DFT results

formula & space group & system & theory & remark & result \\
\hline
MoOCl$_{4}$ adsorbed on the clean C54 TiSi$_{2}$(001) surface & - & molecularly adsorbed at 0.64 per nm² & optB88-vdW & partly dissociated, with a bond stretched by over 18%; the thin slab distorts; the surface is metastable, as it has a lower form; at best metastable, as a reacted form is lower in r2SCAN+rVV10 & shortest interfacial O-Ti bond, adsorbate O to substrate Ti 1.81 Å \\
HfO$_{2}$ in the tetragonal P42/nmc structure with Nb replacing 3.12% of the cations and N replacing 1.56% of the anions & - & zero pressure, one Hf$_{31}$NbO$_{63}$N SQS & r2SCAN+rVV10 & - & Born effective charge Z* of Nb (average) 5.68 e; Born effective charge Z* of Hf (average) 5.30 e; Born effective charge Z* of O (average) -2.65 e; Born effective charge Z* of N (average) -3.06 e \\
amorphous In-Ga-O with In:Ga = 1:2 & - & O atom (bonded to 1 In and 2 Ga; 2.88 Å from the defect) at interstitial H (charge -1; as H on metal; nearest metals In at 1.8 Å, Ga at 2.1 Å, Ga at 3.1 Å, Ga at 3.4 Å and Ga at 3.7 Å) & LAK on r2SCAN geometries & such values missed their lab check; a learned potential made the glass; usually not the lowest form at this charge & oxygen-17 quadrupolar coupling C_Q 5.14 MHz \\
gaseous RhO(OH)2 & - & name: dihydroxooxorhodium & ωB97X-D3(BJ) & - & Hirshfeld charge of the rhodium atom 0.62 e; Hirshfeld charge on the terminal O atom bonded to the central Rh -0.26 e; charge on each hydroxyl ligand (Hirshfeld) -0.18 e; spin population (Hirshfeld) of the rhodium atom 0.53; spin population (Hirshfeld) of the terminal oxygen attached to the central rhodium 0.47; Hirshfeld N$_{α}$ − N$_{β}$ for each hydroxo ligand 0.00 \\
β-Si$_{3}$N$_{4}$ & - & substitutional mercury on the silicon site (Hg$_\text{Si}$), net spin moment: 1 μB for charge -3, 0 μB for charge -4 & HISS & it has rearranged away from the named sites; one charge is never the lowest (negative U); an unsure charge correction; such values missed their lab check & optical ionization energy (vertical) for electron detrapping from charge -4 2.11 eV; E$_{em}$ for hole capture at q = -4 (vertical, if radiative) 4.52 eV \\
amorphous In-Zn-O with In:Zn = 1:3 & - & O atom (neighbours Zn at 1.84 Å (which has 3 O), Zn at 2.00 Å (4 O), Zn at 2.04 Å (4 O), Zn at 2.06 Å (4 O); 2.66 Å from the defect) at an O vacancy holding two H (charge +1; as two H on metals; the missing O was bonded to 4 Zn; nearest metals Zn at 1.7 Å, Zn at 2.0 Å, Zn at 2.5 Å, Zn at 3.2 Å and Zn at 3.5 Å) & HSE06 on r2SCAN geometries & a learned potential made the glass; the structure isn't a minimum in HSE06; this form is never the stable one in HSE06 & ¹⁷O Fermi contact term -17.0 MHz; ¹⁷O hyperfine principal value (smallest in magnitude) -4.3 MHz; intermediate-magnitude ¹⁷O A-tensor principal component -4.5 MHz; principal ¹⁷O hyperfine coupling constant of largest magnitude -42.2 MHz \\
a single Rh adatom on Rh(111) with W in a quarter of its top layer & - & - & transition-state theory on PBEsol & not checked against measurements; the added element's arrangement is assumed & hop frequency per pathway in the easiest direction at 25 °C 3.3e-05 s⁻¹; hop frequency per pathway in the easiest direction at 100 °C 0.082 s⁻¹; hop frequency per pathway in the easiest direction at 250 °C 600 s⁻¹; hop frequency per pathway in the easiest direction at 400 °C 83000 s⁻¹ \\
amorphous Al2O3 on amorphous InGaZnO4 & - & model's 4 O atoms bonded to two Al and one In in the amorphous Al2O3 in a stack & PBEsol on HSE06 geometries & atoms' shifts narrowly missed their lab check; one small model of the interface; the band offset between the layers probably has the wrong sign & mean initial-state O 1s BE shift vs. the mean line inside the a-InGaZnO$_{4}$ -0.80 eV; minimum initial-state O 1s core-level shift relative to the mean line inside the amorphous InGaZnO$_{4}$ -1.18 eV; maximum initial-state O 1s binding energy minus the corresponding average inside the amorphous InGaZnO$_{4}$ -0.60 eV \\
4H-SiC & P6$_{3}$mc & complex formed by substitutional titanium on the silicon site and the nitrogen interstitial (Ti$_\text{Si}$–N$_\text{i}$), 4H polytype, charge -1, Cs symmetry, local vibrational mode: the 3rd highest of 4, mostly of atoms other than the defect's N & RPBE at r2SCAN's lattice & - & harmonic wavenumber ν̃ 999 cm⁻¹ \\
amorphous SiO$_{2}$ with 4.1×10¹⁴ OH/cm² & - & hexanethiol adsorbed, A = 1.45 nm² per cell & transition-state theory on rev-vdW-DF2//r2SCAN+rVV10 & not checked against measurements; one patch of a glass that a learned potential made; the slab has a lower form & Arrhenius activation energy of molecular desorption at 250 °C 0.87 eV; log10 of the molecular desorption rate constant in s⁻¹ at 150 °C 7.5; log10 of the molecular desorption rate constant in s⁻¹ at 250 °C 9.6; log10 of the molecular desorption rate constant in s⁻¹ at 350 °C 10.9; log10 of the molecular desorption rate constant in s⁻¹ at 450 °C 11.8 \\
OH-covered monoclinic HfO$_{2}$(-111) (2.3 terminal OH nm⁻², 2.3 bridging OH nm⁻², 2.3 H$_{2}$O nm⁻²) & - & band of the wag of OH2 bonded to Hf (mixed with the rock of OH2 bonded to Hf; the higher in wavenumber of 2 such; 3 modes per cell), in-plane cell area of 1.3 nm² & rev-vdW-DF2 & not checked against measurements & per-cell infrared absorption intensity for light polarized normal to the surface 190 km/mol \\
a-InGaZnO$_{4}$ (cooling rate 3 K/ps) & - & O atom (bonded to 2 In and 1 Zn; 2.15 Å from the defect) at interstitial H (charge +1; as a hydroxyl; nearest metals Zn at 2.4 Å, Zn at 2.5 Å, In at 2.6 Å, In at 2.8 Å and Ga at 3.3 Å) & DFT (r2SCAN) & not checked against measurements; a learned potential made the glass; without the cell's charged background, about 0.2 eV higher per unit of positive charge; with the core hole its sign may differ & initial-state O 1s core-level shift (CLS) from the mean O binding energy in the defect-free film 0.18 eV; O 1s binding energy shift without final-state effects, relative to the same atom in the absence of the defect 0.42 eV \\